Computed values

Q: What does r²SCAN give for the (110) face of tetragonal CaNbRh2 [P4/mmm] (6.7 Å thick)?
A: The density of states within about 0.2 eV of the Fermi level is 0.841 states/eV per atom.

Q: What does r²SCAN give for the (110) surface of Ti8N3O2 [C2/m] (10.1 Å film)?
A: The density of states within about 0.2 eV of the Fermi level is 0.684 states/eV per atom.

Task: estimate the HSE result for the (001) face of tetragonal YRu4P2 [P42/mnm] (3.7 Å thick).
Answer: density of states within about 0.2 eV of the Fermi level 0.746 states/eV per atom

Q: What does GGA-PBEsol give for the (101) face of tetragonal Rh5Pt2 [I4/mmm] (8.0 Å thick)?
A: The density of states within about 0.2 eV of the Fermi level is 1.724 states/eV per atom.

Q: What does BEEF-vdW give for YPt2GaSi [P4/nmm]?
A: The density of states within about 0.2 eV of the Fermi level is 0.518 states/eV per atom.

Task: estimate the GGA-PBEsol result for monoclinic ScPd6Ga2 [C2/m].
Answer: density of states within about 0.2 eV of the Fermi level 0.424 states/eV per atom, shear modulus (Hill average) 30.96 GPa, Young's modulus (Hill average) 87.41 GPa, Poisson's ratio (Hill average) 0.412, longitudinal speed of sound in a polycrystal 4.516 km/s and transverse speed of sound in a polycrystal 1.748 km/s

Task: estimate the r²SCAN result for the (100) face of orthorhombic ScZr2Co [Pnma] (9.2 Å thick).
Answer: density of states within about 0.2 eV of the Fermi level 1.266 states/eV per atom

Q: What does LDA give for the (110) face of tetragonal IrAu8 [I4/mmm] (12.2 Å thick)?
A: The density of states within about 0.2 eV of the Fermi level is 0.528 states/eV per atom.

Q: What does HSEsol give for a (100)-cut slab of In2Te (roughly 9 Å in thickness, outermost In sites occupied by Tl)?
A: The density of states within about 0.2 eV of the Fermi level is 0.332 states/eV per atom.

Task: estimate the GGA-PBEsol result for the (110) surface of Mg3Sc4Ru [P4/mmm] (11.4 Å film) (remark: doubtful).
Answer: density of states within about 0.2 eV of the Fermi level 1.175 states/eV per atom

Q: What does r²SCAN give for the (100) surface of AgAl3 [Pmmn] (8.7 Å film)?
A: The density of states within about 0.2 eV of the Fermi level is 0.359 states/eV per atom.

Task: estimate the r²SCAN result for the (101) face of tetragonal Ti4RhPd [P4/mmm] (11.6 Å thick).
Answer: density of states within about 0.2 eV of the Fermi level 0.786 states/eV per atom

Task: estimate the GGA-PBEsol result for a (100) film of SrPd4Si4 (about 8 Å thick (on the ordered crystal's own axes), with Ni for the outermost Pd).
Answer: density of states within about 0.2 eV of the Fermi level 0.338 states/eV per atom

Task: estimate the MVS result for the (110) face of tetragonal Ru2NiAl2 [I4mm] (8.3 Å thick).
Answer: density of states within about 0.2 eV of the Fermi level 0.963 states/eV per atom

Q: What does GGA-PBEsol give for the (010) face of monoclinic Ti2IrSi2 [C2/m] (3.9 Å thick)?
A: The density of states within about 0.2 eV of the Fermi level is 1.080 states/eV per atom.

Task: estimate the PBEsol+SOC result for a (100)-cut slab of Pt4In (thickness ≈ 9 Å, indexed as {310} in the underlying cubic cell, Ni substituted for the outermost Pt).
Answer: density of states within about 0.2 eV of the Fermi level 1.047 states/eV per atom, largest spin moment on one atom 0.391 μB and largest orbital moment on one atom, in size 0.027 μB

Task: estimate the GGA-PBEsol result for hexagonal ScCuIn [P63/mmc].
Answer: density of states within about 0.2 eV of the Fermi level 0.743 states/eV per atom, shear modulus (Hill average) 45.61 GPa, Young's modulus (Hill average) 117.1 GPa, elastic constant C11 174.3 GPa, elastic constant C12 82.02 GPa and elastic constant C13 57.44 GPa

Task: estimate the LDA result for a (101)-cut slab of Pd2AgCu3 (thickness ≈ 8 Å, indexed as {310} in the underlying cubic cell, Li substituted for the outermost Cu).
Answer: density of states within about 0.2 eV of the Fermi level 0.331 states/eV per atom

Q: What does GGA-PBEsol give for a (100)-cut slab of NbNi8 (thickness ≈ 11 Å, indexed as {110} in the underlying cubic cell, Cu substituted for the outermost Ni)?
A: The density of states within about 0.2 eV of the Fermi level is 1.068 states/eV per atom, the spin polarisation near the Fermi level is -11.18 % and the largest spin moment on one atom is 0.114 μB.

Q: What does r2SCAN+SOC give for the (11-20) face of hexagonal Zr2PtPdGa2 [P-6m2] (6.7 Å thick)?
A: The density of states within about 0.2 eV of the Fermi level is 0.798 states/eV per atom.

Q: What does SOGGA give for the (100) face of monoclinic CaAuInGa [C2/m] (10.4 Å thick) (remark: doubtful)?
A: The density of states within about 0.2 eV of the Fermi level is 0.385 states/eV per atom.

Task: estimate the LDA result for a (010)-cut slab of CrIrNi (thickness ≈ 8 Å, indices referred to the ordered cell, Mn substituted for the outermost Cr) (remark: doubtful).
Answer: density of states within about 0.2 eV of the Fermi level 0.991 states/eV per atom, spin polarisation near the Fermi level 10.03 % and largest spin moment on one atom 2.557 μB

Task: estimate the HISS result for a (110)-cut slab of CaYPt2 (thickness ≈ 10 Å, indices referred to the ordered cell, Sc substituted for the outermost Ca).
Answer: density of states within about 0.2 eV of the Fermi level 0.449 states/eV per atom

Task: estimate the LDA result for cubic CrIrAl2 [Fm-3m].
Answer: density of states within about 0.2 eV of the Fermi level 0.727 states/eV per atom, mean Fermi velocity 2.416 10⁵ m/s, spin polarisation near the Fermi level -81.99 % and largest spin moment on one atom 2.512 μB